Calculated properties

1. Hf2Ge (space group I4/mcm), +1% uniaxial strain along [110]: r²SCAN+SOC density of electronic states g(E) within roughly 0.2 eV on either side of the Fermi level 0.320 states/eV per atom, energy relative to the unstrained structure 1.325 meV/atom, tension-positive uniaxial stress 2.195 GPa
2. Al2O3 (space group R3m), -1.5% biaxial strain in the (0001) plane: PBEsol lowest ω_opt(Γ) (< 0 if imaginary) 226.1 1/cm, κl,avg (300 K) 20.28 W/mK, lattice contribution to the thermal conductivity normal to the c axis at room temperature 20.54 W/mK, c-axis κ_lat at room temperature 19.78 W/mK, orientation-averaged phonon thermal conductivity at room temperature for isotopically pure material 20.30 W/mK [measured: unstrained Al2O3 (corundum, R-3c): thermal conductivity = 0.3 W/(cm K) (in the basal plane, 298 K); unstrained Al2O3 (sapphire, R-3c): thermal conductivity = 0.4 W/(cm K) (300 K), thermal conductivity = 0.42 W/(cm K) (single crystal, along c)]
3. KCaBr3 (space group Cmcm): HSE06 volume 33.2 Å^3/atom
4. LaAgCdAs2 (space group P3m1): HSE06 computed band-gap energy 1.04 eV
5. SrBa2PbTeSe3 (space group Pm): optB88-vdW formation energy -1.72 eV/atom
6. CaRu2GeP (space group I4mm): r²SCAN density of electronic states g(E) within roughly 0.2 eV on either side of the Fermi level 0.482 states/eV per atom, direction-averaged Drude plasma frequency 3.946 eV, Drude ħω_p (ab-plane component) 3.735 eV, unscreened plasma frequency along c 4.338 eV, direction-averaged ρλ 14.85 10⁻¹⁶ Ω m², product of resistivity and electron mean free path in the ab plane 17.09 10⁻¹⁶ Ω m²
7. Mg6TlGaN (space group F-43m): optPBE-vdW incompressibility 50 GPa
8. CaS2O6 (space group R3): rVV10 volume 17.0 Å^3/atom